AgZn₂InS₄ (space group #7) by DFT-HSE06 → theoretical direct band gap 2.25 eV
Ac₃HfAs₅ (space group #193) by DFT-PBEsol → density ρ 9.12 g cm⁻³, density of states at the Fermi energy 0.22 per eV per atom
KCrBr₃ (space group #15) by DFT-r2SCAN → V/N 31 Å³/atom
antifluorite Be₂C by DFT-r2SCAN → high-frequency dielectric constant ε_∞ 6.57
Cs₃TlV₂O₆F₂ (space group #164) by DD-r2SCANH with spin-orbit coupling → theoretical band gap 6.0 eV
BaThN₂ (space group #194) by r2SCANh → E_f -1.4 eV atom⁻¹
CuGaO₃ (space group #148) by DFT-r2SCAN → theoretical band gap 1.2 eV
Cs₃CuO₄ (space group #121) by DFT-r2SCAN → maximum on-site magnetic moment 1.10 Bohr magnetons, saturation magnetic polarisation J_s 0.24 T, absolute spin polarisation at the Fermi level 100 %, energy of the lowest non-ferromagnetic order relative to the ferromagnetic state 9 meV per magnetic atom
KMnCl₄ (space group #14) by r2SCAN+U+rVV10 → V/N 26 Å³/atom
Pt2CrO6 (space group Pm) by r2SCAN+U → E_f -1.2 eV atom⁻¹
PbMo₆Se₆S₂ (space group #2) by DFT-r2SCAN → density ρ 6.96 g cm⁻³, E_compound − E_competing phases 28 meV per atom, cohesion energy 4.49 eV atom⁻¹, density of states at the Fermi energy 0.39 per eV per atom
TlEuI₃ (space group #63) by r2SCAN+rVV10 → theoretical band gap 0.9 eV
Ba₂PdTeO₆ (space group #225) by DFT-r2SCAN → E_f -1.9 eV atom⁻¹
MnOsN2 (space group Pc) by DFT-r2SCAN → V/N 11 Å³/atom
CaVHO₂ (space group #123) by DFT-r2SCAN → E_f -2.3 eV atom⁻¹
ScTiO₃ (space group #148) by DFT-r2SCAN → V/N 11 Å³/atom
KNaSb₂O₆ (space group #121) by DFT-HSE06 → theoretical direct band gap 1.85 eV
Ca₂In₂S₅ (space group #164) by r2SCAN+rVV10 → theoretical band gap 1.1 eV
Ca₂H(BH₄)₃ (space group #1) by DFT-HSE06 → theoretical direct band gap 5.42 eV
Ag(IO3)2 (space group P21/c) by r2SCAN+rVV10 → maximum on-site magnetic moment 0.45 Bohr magnetons, saturation magnetic polarisation J_s 0.00 T, energy of the lowest non-ferromagnetic order relative to the ferromagnetic state -34 meV per magnetic atom
TlBr (space group #187) by vdW-DF-cx → E_f -0.8 eV atom⁻¹; vs lab value: TlBr (Pm-3m): formation enthalpy = -173.2 kJ/mol (298.15 K)
NaMnP (space group #129) by DFT-r2SCAN → E_f -0.6 eV atom⁻¹
Li₂TiS₃ (space group #12) by r2SCAN+rVV10 → V/N 16 Å³/atom
NaPrTe2 (space group R-3m) by DFT-PBE (remark: 4f moments left out) → magnetic moment 0.0 μB/atom
MgTi₂TaN₅ (space group #8) by DFT-r2SCAN → density ρ 6.29 g cm⁻³, cohesion energy 6.22 eV atom⁻¹
PdPtAg₂Cd₄ (space group #123) by r2SCAN+rVV10 → density ρ 11.49 g cm⁻³, cohesion energy 3.04 eV atom⁻¹, density of states at the Fermi energy 0.307 per eV per atom
LiLa₂FeO₆ (space group #148) by DFT-r2SCAN → shear elastic modulus 64.5 GPa, E 166 GPa
La3CI6 (space group P-1) by r2SCAN+rVV10 → density ρ 5.01 g cm⁻³, E_compound − E_competing phases 46 meV per atom, cohesion energy 4.45 eV atom⁻¹
K₂Ni₂CoF₉ (space group #65) by r2SCAN+U fit to orders, Monte Carlo → T_N from exchange constants fitted to spin-configuration energies 304 K
Ge₉As₂Te₉ (space group #160) by r2SCAN+rVV10 → V/N 28 Å³/atom
BeCo₂S₄ (space group #227) by DFT-PBE → density ρ 4.16 g cm⁻³, E_compound − E_competing phases 56 meV per atom, cohesion energy 4.27 eV atom⁻¹
α-NaAlO₂ by DFT-r2SCAN → E_f -2.8 eV atom⁻¹; vs lab value: NaAlO2 (Pna21): formation enthalpy = -1137.3 kJ/mol (298 K)